SevenNet-l3i5 (machine-learned potential) gives CuAuTa6 in Pm-3, no. 200 a minimum optical phonon frequency ω_min at the Γ point (imaginary modes negative) of 63.04 cm^-1.

PBEsol gives AlIn3P2As2 in Amm2, no. 38 (ordered, space group Amm2, 42% unlike pairs) an average volume per atom of 25.4 A^3/atom.

SevenNet-l3i5 (machine-learned potential) gives TiSi3O8 in P2/m, no. 10 an average volume per atom of 8.7 A^3/atom.

PBEsol predicts that Cu2NiRu in P4/mmm, no. 123 has a minimum optical phonon frequency ω_min at the Γ point (imaginary modes negative) of 162.2 cm^-1.

PBEsol predicts that Ba2InNbO6 in P4/mmm (+2% biaxial strain in the (001) plane) has a minimum optical phonon frequency ω_min at the Γ point (imaginary modes negative) of -274.0 cm^-1.

GFN1-xTB (tight binding) gives GeSi3 in R3m, no. 160 (pressurized to 1 GPa) a calculated direct band gap of 0.956 eV.

HSE06@PBE gives a nanosheet of In2TeSe a calculated direct band gap of 1.720 eV.

PET-OMAD-S (machine-learned potential) predicts that titanium(IV) oxide(B) (+1% uniaxial deformation along [010]) has an E_strain of 0.790 meV per atom and an applied uniaxial stress (σ > 0 for tension) of 2.179 GPa.

BLYP predicts that AlLu2ScO6 in R3, no. 146 (remark: doubtful) has an effective mass of electrons of 0.91 m_e.

PET-MAD-S 1.6 (machine-learned potential) predicts that alpha-quartz silicon(IV) oxide in P3_221, no. 154 (+2% uniaxial deformation along [0001]) has an E_strain of 1.585 meV per atom and an applied uniaxial stress (σ > 0 for tension) of 2.022 GPa.

PBE gives Ta2LiKO6 in Pmm2, no. 25 (remark: doubtful) a direction-averaged hole mass m_h (harmonic mean) of 1.686 m_e.

PBE predicts that a nanosheet of InSe (indium(II) selenide) has an average two-dimensional elastic modulus E_2D of 46.21 N/m.

SevenNet-l3i5+D3(BJ) (machine-learned potential) gives Cu2ScGaO4 in P-3m1 a Voigt–Reuss–Hill shear modulus of 46.62 GPa, a Hill-averaged Young's modulus of 127.1 GPa, a single-crystal elastic constant C11 of 203.0 GPa, a single-crystal elastic constant C12 of 86.95 GPa, a single-crystal elastic constant C13 of 115.4 GPa and a single-crystal elastic constant C33 of 460.8 GPa.

r2SCAN predicts that HfW2TiO8 in Pmmm (-1.6% biaxial strain in the (010) plane) has an a-axis lattice constant of 2.911 Å, a unit-cell edge length b of 6.751 Å, a cell length c of 6.805 Å, a crystallographic density D_x of 8.965 g/cm3, a mean nearest-neighbour (NN) spacing of 1.987 Å and a shortest O nearest-neighbour distance of 1.969 Å.

PBE gives alpha-titanium in P6_3/mmc, no. 194 a N(E) within ~0.2 eV of E_F of 1.079 states/eV per atom.

LDA gives a nanosheet of CdCl2 (cadmium dichloride) (in-plane ε_xx = ε_yy = -0.8%) an E_strain of 1.241 meV per atom and an average in-plane stress σ_2D (+ tensile, − compressive) of -0.360 N/m.

PBE gives InGaAsSb in P3m1 (+0.5% biaxial strain in the (0001) plane) a N(E) within ~0.2 eV of E_F of 0.119 states/eV per atom, an E_strain of 0.402 meV per atom and an avg. in-plane stress (+ = tension) of 0.452 GPa.

LDA predicts that PbSnO3 (lead metastannate) in P4mm, no. 99 (lattice fixed to that of PbTiO3) has a direction-averaged hole mass m_h (harmonic mean) of 0.642 m_e.

r2SCAN gives MgGe2TeO6 in Fm-3m, no. 225 an effective mass of electrons of 0.34 m_e.

PBE gives ZrPbO2Se in P4/mmm, no. 123 (remark: without LO-TO splitting) an ω_max(Γ) of 381 cm^-1.

LDA predicts that TiSiO4 (titanium orthosilicate) in P-6m2, no. 187 has an average volume per atom of 20.1 A^3/atom.

GFN1-xTB (tight binding) predicts that V6CN5 in P2/m, no. 10 ((001)-plane biaxial strain: +1%) has an average volume per atom of 8.5 A^3/atom.

PBEsol gives Al2YLuO6 in P4/mmm, no. 123 a minimum optical phonon frequency ω_min at the Γ point (imaginary modes negative) of -116.3 cm^-1 and an average high-frequency dielectric constant of 4.611.

PBEsol predicts that Cs2AgSbCl6 double perovskite in Fm-3m (+1% biaxial strain in the (110) plane) has a minimum optical phonon frequency ω_min at the Γ point (imaginary modes negative) of 15.62 cm^-1, an average high-frequency dielectric constant of 4.797 and a polarization-averaged long-wavelength refractive index of 2.190.

PBEsol gives anatase-type tin(IV) oxide in I4_1/amd, no. 141 an enthalpy of formation of -1.70 eV atom⁻¹. Experimentally, SnO2 (tetragonal, P42/mnm) has a formation enthalpy of -577.63 kJ/mol (298 K).

PET-OMat-S+D3(BJ) (machine-learned potential) predicts that SnMg2SiN4 in Ama2, no. 40 has a Voigt–Reuss–Hill shear modulus of 74.89 GPa, a Hill-averaged Young's modulus of 191.8 GPa, an ω_max(Γ) of the simulation cell of 894.4 cm^-1 and a total-energy difference E − E(ordered I-4) of 57.28 meV per atom.

SevenNet-l3i5 (machine-learned potential) predicts that HgScPd2 in Fm-3m, no. 225 (lattice fixed to that of Pd2AuHg) has a single-crystal elastic constant C11 of 124.6 GPa, a single-crystal elastic constant C12 of 143.5 GPa and a single-crystal elastic constant C44 of 45.32 GPa.

SevenNet-l3i5 (machine-learned potential) predicts that Sn2Cu7Ag2Sb in P3m1, no. 156 (remark: without LO-TO splitting) has an ω_max(Γ) of 167 cm^-1.

PBEsol predicts that HInO2 in Pmn21 (-3% uniaxial strain along [001]) has an effective mass of electrons of 0.23 m_e.

PBEsol predicts that VB2 in P6/mmm (on the lattice of TaB2) has a single-crystal elastic constant C13 of 35.41 GPa, a single-crystal elastic constant C33 of 239.1 GPa, a single-crystal elastic constant C44 of 116.4 GPa, a ν (Hill average) of 0.118, a longitudinal acoustic velocity (polycrystalline average) of 8.838 km/s and a transverse sound velocity v_t of the polycrystalline aggregate of 5.817 km/s.

r2SCAN predicts that GeSiN2O in Cm, no. 8 ((001)-plane biaxial strain: -1.5%) has an average volume per atom of 12.5 A^3/atom.

PET-OMat-S+D3(BJ) (machine-learned potential) predicts that In3GaSe2S2 in P3m1 has a minimum optical phonon frequency ω_min at the Γ point (imaginary modes negative) of 19.01 cm^-1.